Calculated properties

According to r²SCAN, monoclinic CsCuSe₄ [P2₁, No. 4] has an optical dielectric constant calculated with r2SCAN of 6.51.
At the HSE level, NaAg3O2 [Ibam] shows a theoretical Eg of 1.78 eV.